When Tl2BeSnSe4 (I-4) is calculated with r2SCAN+SOC, the r2SCAN gap with the coupling is 1.47 eV. When orthorhombic Br5 Cl1 Mo1 Rb2 (Fmm2) is calculated with r2SCAN+U+rVV10, the electrons per atom (filled shells, Rb 4p) is 6.0, the band centre from the valence band top (filled shells, Rb 4p) is -9.28 eV, the electrons per atom (filled shells, Mo 4d) is 4.5, the band centre from the valence band top (filled shells, Mo 4d) is -3.00 eV, the electrons per atom (filled shells, Br 4p) is 5.4 and the band centre from the valence band top (filled shells, Br 4p) is -1.49 eV. We ran r2SCAN+rVV10 on tetragonal Cl6 Rb2 Ru1 Tl1 (I4/m) and found that its distance to the next valence band of its spin is 0.00 eV. We ran r2SCAN+rVV10 on monoclinic C<sub>11</sub>H<sub>12</sub>F<sub>2</sub>N<sub>4</sub>O<sub>3</sub> (P2<sub>1</sub>) and found that its distance to the next valence band is 0.02 eV. When monoclinic Ag1 S4 Sr2 Y1 (P2/m) is calculated with r²SCAN, the electron density of states mass is 0.91 m_e, the effective density of conduction states at 300 K is 2.2e+19 per cm³, the distance to the next conduction band is 1.44 eV, the hole mass is 0.73 m_e, the hole density of states mass is 1.1 m_e and the effective density of valence states at 300 K is 2.8e+19 per cm³. We ran r²SCAN on tetragonal Sr3 Zn2 (P4/mbm) and found that its reflectance (450 nm) is 65 %, its reflectance (550 nm) is 68 %, its reflectance (633 nm) is 71 % and its reflectance (650 nm) is 71 %. We ran r²SCAN on LaNiSb (P-6m2) and found that its wavelength (dip in reflectance) is 440 nm and its reflectance (dip in reflectance) is 34 %. We ran r²SCAN on orthorhombic N1 O2 Re1 Sr1 (Pmma) and found that its field gradient Vzz (Sr) is -1.31 ×10²¹ V/m², its field gradient's asymmetry (Sr) is 0.66, its quadrupole coupling size (Sr) is 9.64 MHz, its highest NQR line (Sr) is 1.55 MHz, its field gradient Vzz (Re) is 14.0 ×10²¹ V/m² and its field gradient's asymmetry (Re) is 0.39. When tetragonal Ir4 La9 O24 Rb1 (I4/m) is calculated with r²SCAN, the largest spin moment within a sphere is 0.81 μB and the best other order less best altermagnet is -0.4 meV per magnetic atom. We ran r²SCAN on trigonal Ru1 Ti1 V1 (P3m1) and found that its mean Bader charge (Ti) is 1.28 e, its mean Bader charge (V) is 0.53 e and its mean Bader charge (Ru) is -1.81 e. When monoclinic Ag1 Br4 Ge1 Tl1 (P2<sub>1</sub>/m) is calculated with r2SCAN+rVV10, the field gradient Vzz (Tl) is -7.19 ×10²¹ V/m², the field gradient's asymmetry (Tl) is 0.45, the field gradient Vzz (Ag) is -10.1 ×10²¹ V/m², the field gradient's asymmetry (Ag) is 0.09, the field gradient Vzz (Ge) is -7.63 ×10²¹ V/m² and the field gradient's asymmetry (Ge) is 0.34. We ran HSE on Li2MgSnS4 (I-4) and found that its calculated least direct gap is 3.62 eV, its calculated band gap with spin-orbit coupling is 3.60 eV and its calculated least direct gap with spin-orbit coupling is 3.60 eV.